We ran r2SCAN+D4 on LiBiS2 (R-3m, No. 166) and found that its density is 5.49 g/cm³ and its energy above competing phases is -6 meV/atom.
When MnFe4Al2Si (P4/mmm, No. 123) is calculated with PBEsol, the density is 6.91 g/cm³ and the states at Fermi level is 0.71 per eV per atom.
We ran r2SCAN+U on MnCrAsO6 (P-42_1m, No. 113) and found that its density is 5.44 g/cm³.
Experimentally, Pb4SeBr6 (Imm2) has a density of 6.84 g/cm³ (orthorhombic, experimental, not from X-rays). We ran r2SCAN+rVV10 on Pb4SeBr6 (Imm2, No. 44) and found that its density is 6.84 g/cm³, its energy above competing phases is 28 meV/atom and its cohesive energy is 3.14 eV/atom.
When NbI4Cl (I4, No. 79) is calculated with r2SCAN+rVV10, the density is 4.59 g/cm³ and the cohesive energy is 3.00 eV/atom.
We ran r2SCAN+U on Ca4Fe2Ti2O11 (Cc, No. 9) and found that its density is 4.00 g/cm³ and its energy above competing phases is 14 meV/atom.
We ran PBE on CaTa2O6 (Pmc21) and found that its density is 6.93 g/cm³, its energy above competing phases is 21 meV/atom and its cohesive energy is 7.10 eV/atom.
When Na2B2F7(BF4) (P1) is calculated with PBEsol, the density is 2.22 g/cm³.
When Na2CoCl4 (Pnma, No. 62) is calculated with r2SCAN+U, the density is 2.33 g/cm³ and the energy above competing phases is 6 meV/atom.
We ran r2SCAN on Li3Mn5N8 (R-3m, No. 166) and found that its density is 4.96 g/cm³, its energy above competing phases is 43 meV/atom, its cohesive energy is 4.23 eV/atom and its states at Fermi level is 0.36 per eV per atom.
We ran r2SCAN on double perovskite Sr2AlTaO6 (Fm-3m) and found that its density is 6.74 g/cm³, its energy above competing phases is -60 meV/atom and its cohesive energy is 6.59 eV/atom.
In the lab, H2Si2O3 (R-3) shows a density of 1.88 g/cm³ (293 K). When H2Si2O3 (I2_13, No. 199) is calculated with r2SCAN, the density is 1.13 g/cm³, the energy above competing phases is 36 meV/atom and the cohesive energy is 5.13 eV/atom.